Simulation summary

gaseous TaCl3(OEt)⁻, singlet, anion of: trichloro(ethoxo)tantalum by r2SCAN-D4//ωB97X-D3(BJ) -> electronic energy of the triplet relative to the singlet 0.18 eV